Simulation summary

When B on Al's site next to Ge on Al's site in wurtzite AlN (P63mc) (charge -1) is calculated with r2SCAN (remark: such values missed their lab check, which had only other elements), the initial-state Al 2p binding-energy shift from the perfect crystal (mean over 2 atoms 2.4 Å from the defect's centre) is -0.56 eV, the initial-state Al 2p binding-energy shift from the perfect crystal (mean over 2 atoms 3.0 Å from the defect's centre) is -0.93 eV, the initial-state Al 2p binding-energy shift from the perfect crystal (one atom 3.7 Å from the defect's centre) is -0.28 eV, the initial-state Al 2p binding-energy shift from the perfect crystal (mean over 2 atoms 3.8 Å from the defect's centre) is -0.34 eV, the initial-state Al 2p binding-energy shift from the perfect crystal (one atom 4.0 Å from the defect's centre) is -0.88 eV and the initial-state Al 2p binding-energy shift from the perfect crystal (mean over 2 atoms 4.3 Å from the defect's centre) is -0.44 eV.